DFT results

When Te on Si's site next to Te on Si's site in diamond cubic Si (Fd-3m) (in its lowest form at each charge) is calculated with r²SCAN, the relaxation volume ΔV_rel of the +1 charge state, Fermi energy at the valence band edge is 25.2 Å³, the ΔV_rel (q = +1, E_F = E_C) is 22.4 Å³, the strain derivative of the defect formation energy, dE_f/dε, for biaxial tension in the (001) plane, q = +1, E_F at the VBM is -193 meV/%, the strain derivative of the defect formation energy for uniaxial stress along [110] (tensile strain positive), charge state +1, E_F at the VBM, minimum over defect orientations is -106 meV/% and the maximum strain derivative of the defect formation energy over orientations, uniaxial tension along [110], charge state +1, Fermi level at the VBM is -75 meV/%.
We ran DD-r2SCAN on a Ti–N defect pair (Ti(In)–N(O)) in bixbyite indium(III) oxide (energetically preferred configuration in each charge state) (remark: not checked against measurements) and found that its relaxation volume ΔV_rel of the +3 charge state, Fermi energy at the valence band edge is 3.3 Å³ and its ΔV_rel (q = +3, E_F = E_C) is 20.4 Å³.
When an Y–C defect pair (Y(Zr)–C(O)) in ordered Hf0.5Zr0.5O2 (No. 7) (ordered alloy, ground-state structure in each charge state) is calculated with r²SCAN (remark: not checked against measurements), the relaxation volume ΔV_rel of the +1 charge state, Fermi energy at the valence band edge is 9.9 Å³, the ΔV_rel (q = +1, E_F = E_C) is 11.9 Å³, the strain derivative of the defect formation energy, dE_f/dε, for biaxial tension in the (001) plane, q = +1, E_F at the VBM is -207 meV/% and the linear coefficient of E_f(ε) for uniaxial stress in the [100] direction, ε > 0 in tension, charge state +1, ε_F at the VBM is -2 meV/%.
When an Y–N defect pair (Y(Zr)–N(O)) in monoclinic zirconium dioxide (No. 14) (energetically preferred configuration in each charge state) is calculated with DD-r2SCAN (remark: not checked against measurements), the relaxation volume ΔV_rel of the +4 charge state, Fermi energy at the valence band edge is 17.2 Å³, the ΔV_rel (q = +4, E_F = E_C) is 18.4 Å³, the strain derivative of the defect formation energy, dE_f/dε, for biaxial tension in the (001) plane, q = +4, E_F at the VBM is -126 meV/% and the linear coefficient of E_f(ε) for uniaxial stress in the [100] direction, ε > 0 in tension, charge state +4, ε_F at the VBM is -36 meV/%.
We ran PBEsol on an interstitial Li atom in zircon (ZrSiO4) (at the energy minimum of the migration path) (remark: not checked against measurements) and found that its relaxation volume ΔV_rel of the +1 charge state, Fermi energy at the valence band edge is 3.9 Å³ and its ΔV_rel (q = +1, E_F = E_C) is 8.0 Å³.
We ran r²SCAN on a H–Sc defect pair (H(i)–Sc(Si)) in 4H-silicon carbide (energetically preferred configuration in each charge state) (remark: not checked against measurements) and found that its relaxation volume ΔV_rel of the -2 charge state, Fermi energy at the valence band edge is 12.5 Å³, its ΔV_rel (q = -2, E_F = E_C) is 11.8 Å³, its strain derivative of the defect formation energy, dE_f/dε, for biaxial tension in the (001) plane, q = -2, E_F at the VBM is -294 meV/%, its strain derivative of the defect formation energy for uniaxial stress along [100] (tensile strain positive), charge state -2, E_F at the VBM, minimum over defect orientations is -120 meV/% and its maximum strain derivative of the defect formation energy over orientations, uniaxial tension along [100], charge state -2, Fermi level at the VBM is -113 meV/%.
We ran r²SCAN on Ga on Al's site next to N on O's site in θ-Al2O3 (C2/m) (in its lowest form at each charge) (remark: not checked against measurements) and found that its relaxation volume ΔV_rel of the -1 charge state, Fermi energy at the valence band edge is 6.0 Å³, its ΔV_rel (q = -1, E_F = E_C) is -1.2 Å³, its strain derivative of the defect formation energy, dE_f/dε, for biaxial tension in the (001) plane, q = -1, E_F at the VBM is -123 meV/% and its linear coefficient of E_f(ε) for uniaxial stress in the [100] direction, ε > 0 in tension, charge state -1, ε_F at the VBM is -41 meV/%.
We ran HSE06 on interstitial Cr in BN (F-43m) (in the lowest form on its migration path) (remark: not checked against measurements) and found that its relaxation volume ΔV_rel of the +2 charge state, Fermi energy at the valence band edge is 16.7 Å³ and its ΔV_rel (q = +2, E_F = E_C) is 17.7 Å³.
We ran r²SCAN on an interstitial P atom in Ti2N (dititanium nitride) (No. 136) (energetically preferred kick-out site, P on the N site with the N atom pushed off-lattice, P coordinated by 6 Ti) (remark: rough, from a coarse k-mesh) and found that its Ω_rel is 16.7 Å³.
We ran HSE06 on C on N's site next to Mg on Al's site in wurtzite AlN (P63mc) (in its lowest form at each charge) (remark: not checked against measurements) and found that its relaxation volume ΔV_rel of the -1 charge state, Fermi energy at the valence band edge is 8.7 Å³, its ΔV_rel (q = -1, E_F = E_C) is 1.7 Å³, its strain derivative of the defect formation energy, dE_f/dε, for biaxial tension in the (001) plane, q = -1, E_F at the VBM is -358 meV/% and its linear coefficient of E_f(ε) for uniaxial stress in the [100] direction, ε > 0 in tension, charge state -1, ε_F at the VBM is -127 meV/%.
We ran r²SCAN on a vacancy–F defect pair (V(O)–F(O)) in hexagonal lanthana (No. 164) (energetically preferred configuration in each charge state) (remark: the spin is unsure; not checked against measurements) and found that its relaxation volume ΔV_rel of the -2 charge state, Fermi energy at the valence band edge is 7.7 Å³ and its ΔV_rel (q = -2, E_F = E_C) is 7.1 Å³.
When S on O's site next to a vacancy of O in beta-Ga2O3 (C2/m) (in its lowest form at each charge) is calculated with DD-r2SCAN (remark: not checked against measurements), the relaxation volume ΔV_rel of the 0 charge state is 6.8 Å³, the dE_f/dε for biaxial strain in the (001) plane, tension positive, q = 0 is -1 meV/% and the dE_f/dε (uniaxial stress ∥ [100], tensile ε > 0, q = 0) is -25 meV/%.